DFT results

PBEsol ΔSCF on r2SCAN+rVV10 geometries predicts that a C atom (in C9H24HfN3; bonded to 2 H, N and C; one of 3 alike) of the adsorbed product of the step Hf(NEtMe)4 → Hf(NEtMe)3* + NEtMe* on bare monoclinic-phase ZrO2 (-111) substrate (surface concentration Γ = 0.75 nm⁻²) (remark: its lab check passed, but had no case like this; the product may have lower forms) has an E_B(C 1s) (adsorbate-free surface E_vac = 0, calibrated to one experimental line) of 290.74 eV.

r2SCAN with HSE06 band edges predicts that interstitial C in rhombohedral YOF in R-3m (with the pure elements as reservoirs) (remark: a lower state may be missing; not checked against measurements) has an energy of defect formation with the Fermi level at the gap centre of 5.71 eV and a favoured charge state with the Fermi energy at the middle of the band gap of 1 e.

scalar-relativistic MP2 predicts that an isolated pair of neutral Be and Cd atoms (lowest electronic state found, head-on collision, by centre-of-mass energy) (remark: not checked against measurements; less sure, as one determinant describes the pair poorly) has a distance of closest approach at 1 eV of 2.186 Å and a distance of closest approach at 100 eV of 0.792 Å.

harmonic transition-state theory on RPBE//rev-vdW-DF2 predicts that the reaction CoCp(CO)2* → CoCp(CO)* + CO* on Si-terminated CoSi2(111) has a log10 of the forward rate constant in s⁻¹ at 200 °C of 2.2, a log10 of the forward rate constant in s⁻¹ at 300 °C of 4.1, a log10 of the forward rate constant in s⁻¹ at 400 °C of 5.4, a lg(k_rev/s⁻¹) at 300 °C, site-normalised, unit coverages of -4.4 and a log10 of the probability of reaction per surface impingement from the gas at 300 °C of -15.3.

scalar-relativistic r2SCAN gives the isolated neutral Y–Tl diatomic system (lowest of the calculated electronic states) an energy separation of the two lowest-lying electronic configurations found at an internuclear distance of 1.6 Å of 0.09 eV, an energy separation of the two lowest-lying electronic configurations found at an internuclear distance of 1.8 Å of 0.24 eV, an energy separation of the two lowest-lying electronic configurations found at an internuclear distance of 2 Å of 0.24 eV, an energy separation of the two lowest-lying electronic configurations found at an internuclear distance of 2.2 Å of 0.05 eV, an energy separation of the two lowest-lying electronic configurations found at an internuclear distance of 2.4 Å of 0.26 eV and an energy separation of the two lowest-lying electronic configurations found at an internuclear distance of 2.6 Å of 0.34 eV.

ωB97M-V//ωB97X-D3(BJ) predicts that gaseous Zr(OEt) (name: ethoxozirconium) has a change in cation energy upon geometry optimization from the neutral structure of -0.05 eV and a change in anion energy upon geometry optimization from the neutral structure of -0.11 eV.

ωB97M-V/SMD//B3LYP-D4 predicts that the intermediate in the aqueous oxidation of the Si-H bond of Si(SiH3)3-H (a cluster model of silicon) by H2O2 (3 further explicit waters, etchant at 1 mol/L, multistep oxidation; at this point: adduct) has a Wiberg bond index of the Si–H bond to the leaving group of 0.91, a net atomic charge of the silicon centre from intrinsic atomic orbitals of 0.21 e, an IAO-derived partial atomic charge on the H being displaced of -0.14 e and a Si-O WBO (newly formed bond) of 0.21.

HSE06 on r2SCAN geometries predicts that a Zn atom (bonded to 4 O at 1.91 to 2.03 Å) in amorphous InZnO_x (In/Zn = 1/5) (melt-quench model no. 2, without defects) (remark: such values missed their lab check; a learned potential made the glass; the sign means little, as η is near 1) has a ⁶⁷Zn quadrupolar coupling constant C_Q of 18.8 MHz.

DD-r2SCAN gives Li replacing In in zincblende InP in #216 (net spin moment: 1 μB for charge -1, 0 μB for charge -2) (remark: such values missed their lab check) an effective mode energy in charge state -1, one-dimensional -1/-2 configuration coordinate of 8 meV, a reorganization energy in charge state -2, from the optimized geometry of charge state -1 of 0.20 eV, a dimensionless Huang–Rhys coupling constant S for the defect relaxing in charge state -2 from its charge -1 geometry of 11, an effective mode energy in charge state -2, one-dimensional -1/-2 configuration coordinate of 17 meV and a photoluminescence linewidth at 0 K for recombination of a conduction-band electron with the defect in charge state -1 of 0.19 eV.

DFT (r2SCAN) gives an O atom (bonded to 3 Ga; 3.26 Å from the defect) at interstitial H (charge -1; as a hydroxyl; nearest metals Ga at 2.5 Å, Ga at 2.6 Å, Ga at 2.6 Å, Ga at 2.7 Å and Ga at 2.8 Å) in amorphous Ga-Zn oxide (Ga:Zn = 5:1) (remark: such values missed their lab check; a learned potential made the glass; metals trap two of the electrons, and in HSE06 such forms are almost never as stable as charge +1) a ¹⁷O NMR quadrupolar coupling parameter C_Q of 4.52 MHz and a η_Q of 0.39.

HSE06 on r2SCAN+rVV10 geometries gives Ge-doped antipolar o-Hf0.5Zr0.5O2 (Pbca) with Ge on 6.25% of cation sites and 3.12% of O sites vacant without charge compensation (relaxed lattice parameters and positions (zero stress), one Hf15Zr15Ge2O62 SQS, no configurational averaging) (remark: not checked against measurements) an E − E_Pca2_1 of -1.7 meV per formula unit.

HSE06 on r2SCAN+rVV10 geometries predicts that Hf0.5Zr0.5O2 in the polar orthorhombic Pca2_1 phase ((111)-oriented film at -1% biaxial strain, single Hf16Zr16O64 special quasirandom structure, lowest unconstrained polarization-switching path found for 32 formula units) has a calculated VBM–CBM gap (at the transition state) of 5.8 eV.

r2SCAN+rVV10//rev-vdW-DF2 predicts that ring-C6 adsorbed on Al-terminated RuAl(100) (ring-C6: a ring of bare carbon atoms) (remark: the same calculation in rev-vdW-DF2 missed its lab check) has a formation energy referenced to gas-phase CH4 and H2 of 14.47 eV.

ωB97M-V//ωB97X-D3(BJ) gives the gas-phase dissociation TaH2F⁻ → TaHF + H⁻ (remark: not checked against measurements; a ground state's spin is unsure) a ΔE_diss(0 K) of 3.23 eV.

ωB97M-V//ωB97X-D3(BJ) predicts that the gas-phase dissociative electron attachment e⁻ + Ti(OiPr)4 → Ti(OiPr)3⁻ + OiPr (remark: not checked against measurements) has a thermodynamic threshold (T = 0 K) of 3.87 eV.

PBEsol (partly with r2SCAN force constants) + T-matrix and Boltzmann transport predicts that Ge replacing Al in corundum (Al2O3) (charge state -3, off-center Ge, free-carrier scattering neglected, defect concentration 1×10²⁰ cm⁻³) (remark: the same calculation in r2SCAN missed its lab check on dopants that give free carriers; the defect's scattering is probably a little low; may not be converged in the phonon mesh) has a 300 K lattice thermal conductivity k_⊥c of 21.0 W/m·K and a κ_L ∥ c at 300 K of 20.5 W/m·K.

r2SCAN + T-matrix and Boltzmann transport predicts that K replacing C in beta-SiC (defects of charge +3 at 1×10²⁰ cm⁻³, 300 K, single-mode relaxation time approximation, no scattering by free electrons or holes) (remark: this method missed its lab check on dopants that give free carriers; the defect's scattering is probably a little low; may not be converged in the phonon mesh) has a frequency below which phonons carry 50% of the heat of 2.1 THz and a phonon mean free path at 50% cumulative thermal conductivity of 1800 nm.

transition-state theory on optB88-vdW//r2SCAN+rVV10 predicts that MoCl5 adsorbed on a full inhibitor layer of trimethoxy(propyl)silane (bound by Si(nPr)(OMe)3 + H* → SiC5H13O2* + CH4O; 2.8 per nm²) on non-crystalline SiO2 with 4.1 surface OH groups per square nanometer (surface cell area 1.45 nm², p = 10 Pa) (remark: not checked against measurements; one patch of a glass that a learned potential made; the slab has a lower form; with estimated vibrations) has a log10 θ_mol,eq (fractional, non-reactive) at 400 °C of -8.5.

r2SCAN+rVV10 gives a 2-atom Co cluster on Ru(0001), with a full layer of H in fcc hollows (lowest-energy configuration found, surface reaction allowed) (remark: it reacts with the surface, and a lower structure may well be missing) a shortest Co-Co distance in the cluster of 2.37 Å, a shortest adsorbate–H(surface) distance of 1.67 Å, a Q_Bader of the cluster of 1.02 e, a net spin magnetization of the cluster by Hirshfeld partitioning of 3.8 μ_B and an E_adh (vs. isolated cluster at its as-adsorbed geometry, positive if bound) of 5.72 eV.

PBEsol on rescaled r2SCAN geometries predicts that the complex of off-centre F_Mo with one O interstitial in Mo in #229 (supercell, N_sites = 108) (remark: not checked against measurements; may include binding to the vacancy beside F; the interaction reaches far, so further shells and periodic images may matter) has a binding energy of the lowest-energy configuration found (positive = attractive) of 2.657 eV.

transition-state theory on r2SCAN+rVV10 gives the reaction MoOCl4 → MoOCl3* + Cl* on Cu2O(100) with bridging OH at an areal density of 5.6/nm², standing in for copper's native oxide (surface cell area 1.43 nm², p = 10 Pa) (remark: this method missed its lab check on sticking probabilities; a spin crossing wasn't calculated; an electron probably moves on adsorption; the product can fall back, so it assumes a further step that takes 1 s) a log10 of the net rate per site in s⁻¹ at 150 °C, ignoring competing reactions of -5.8, a log10 of the net rate per site in s⁻¹ at 250 °C, ignoring competing reactions of -4.7, a log10 of the net rate per site in s⁻¹ at 350 °C, ignoring competing reactions of -3.9 and a log10 of the net rate per site in s⁻¹ at 450 °C, ignoring competing reactions of -3.3.

r2SCAN+rVV10 gives HNEt2 adsorbed on bare Ir(111) (molecular adsorption, coverage 0.98 nm⁻²) a distortion energy of the surface on adsorption of 0.11 eV, an adsorbate contribution to the deformation energy of 0.18 eV, an E_int between the deformed adsorbate and surface of -2.06 eV and a nonlocal dispersion contribution to the adsorption energy of -0.57 eV.

DD-RSH-CAM gives an interstitial P atom in monoclinic HfO2 (remark: a lower state may be missing; this method missed its lab check) a max. stable charge state q of 5 e and a lowest thermodynamically stable charge state of -3 e.

HSE06-D3(BJ)//r2SCAN+rVV10 gives the reaction Sc* + 3 F* + Hacac(g) → Sc vacancy + ScF2(acac)(g) + HF(g) at a top Sc atom (originally bonded to 6 F) on ScF3 (100) facet at its site of sixfold coordination (simulation cell with a 1.62 nm² cross-section parallel to the surface) (remark: r2SCAN+rVV10 missed its lab check on which materials etch; includes a rearrangement of the surface; the vacancy's form may be peculiar to r2SCAN+rVV10) an overall energy of reaction per atom etched of 4.14 eV.

rev-vdW-DF2//r2SCAN+rVV10 predicts that the reaction [C5H7O2]* + HfCp(NMe2)3 → NMe2* + [C5H7O2]Hf(C5H5)(NMe2)2* (HfCp(NMe2)3 = (cyclopentadienyl)tris(dimethylamido)hafnium) at a full inhibitor layer of acetylacetone (enol) (bound by Hacac → C5H7O2* + ½ H2; 2.7 per nm²), less one molecule per cell, on clean (111) facet of Cu (cell footprint 1.48 nm²) (remark: not checked against measurements; an unconfirmed saddle) has an energy of the transition state with respect to the separated reactants of -0.04 eV and a reaction barrier from the adsorbed state of 0.89 eV.

DFT (r2SCAN) predicts that an O atom (bonded to 2 In and 2 Zn; 3.98 Å from the defect) at an O vacancy holding one H (charge +1; as H on metal; the missing O was bonded to 3 In; nearest metals In at 2.0 Å, In at 2.3 Å, In at 2.5 Å, Zn at 3.6 Å and In at 3.7 Å) in a-In–Ga–Zn–O with cation ratio In:Ga:Zn = 3:1:2 (remark: not checked against measurements; a learned potential made the glass; without the cell's charged background, about 0.2 eV higher per unit of positive charge; with the core hole its sign may differ) has an initial-state O 1s core-level shift (CLS) from the mean O binding energy in the defect-free film of 0.04 eV and an initial-state O 1s core-level binding energy shift relative to the same atom in the defect-free structure of -0.07 eV.

PBE0-D3(BJ)/SMD//B3LYP-D4 predicts that the aqueous cleavage of the Zr-O bond of Zr(OH)3-OZr(OH)3 (a cluster model of ZrO2) by HO2⁻ (keeping its O-O bond) (3 further explicit waters, etchant at 1 mol/L, a path on which the metal first binds the new group) (remark: this method missed its lab check; includes the metal's uptake of water; the metal may hold too few waters; forms with a further bridge, which can be much lower, were left out) has a Gibbs free energy of the reactant complex relative to the separated reactants at 25 °C of -56.8 kJ mol⁻¹, a relative Gibbs energy of intermediate 1 (bond intact, new group other than H2O on the metal center, 25 °C, separated reactants = 0) of -65.2 kJ mol⁻¹, a relative free energy of the second transition structure (H transfer) at 25 °C, with the sum of the isolated reactants set to zero of -63.3 kJ mol⁻¹, a G(INT2) − G(separated reactants) at 25 °C (bond intact, new non-aqua ligand on the metal) of -73.5 kJ mol⁻¹, a Gibbs free energy change from the separate reactants to transition state 3 (forming the Zr–O bond and transferring H) at 25 °C of -56.5 kJ mol⁻¹ and a relative Gibbs energy of IM3 (bond unbroken, new non-aqua ligand on the metal center, separated reactants = 0, 25 °C) of -90.7 kJ mol⁻¹.

optB88-vdW//rev-vdW-DF2 gives an adlayer of CH3O on Si-terminated hexagonal MoSi2(10-11) (1.07 nm² cell) (remark: not checked against measurements; the surface itself rearranges) an average formation energy per adsorbate at a coverage of 5.6 nm⁻², relative to gas-phase CH4, H2O and H2 of -0.17 eV, an average formation energy per adsorbate at a coverage of 6.6 nm⁻², relative to gas-phase CH4, H2O and H2 of -0.08 eV and an average formation energy per adsorbate at a coverage of 8.4 nm⁻², relative to gas-phase CH4, H2O and H2 of -0.01 eV.

r2SCAN+rVV10 gives the etch reaction AlF3(s) + 2 CO(g) → AlF3(CO)2(g) of solid AlF3 in R-3c an overall energy of reaction per atom etched of 2.26 eV.

harmonic transition-state theory on optB88-vdW//rev-vdW-DF2 predicts that the reaction CCCC* → 2 C2* on Al-terminated Al3Ta(110) (remark: the same calculation in rev-vdW-DF2 missed its lab check on barriers) has a log10 of the forward rate constant in s⁻¹ at 200 °C of 6.5, a log10 of the forward rate constant in s⁻¹ at 300 °C of 7.7 and a log10 of the forward rate constant in s⁻¹ at 400 °C of 8.6.

PBE0-D3(BJ)//ωB97X-D3(BJ) predicts that the appearance of Ni⁺ from gas-phase NiH under electron impact (co-products: H + 2 e⁻) (remark: not checked against measurements; the double hybrid and the other functionals disagree) has a thermodynamic threshold (T = 0 K) of 10.51 eV.

PBEsol + defect scattering theory predicts that off-center F on Ni's site in Ni2Si in Pnma (the 4c Ni site whose nearest neighbor is Si at 2.32 Å) (remark: not checked against measurements) has a direction-averaged residual resistivity per atomic percent in the dilute limit of 20.7 μΩ cm per at.%.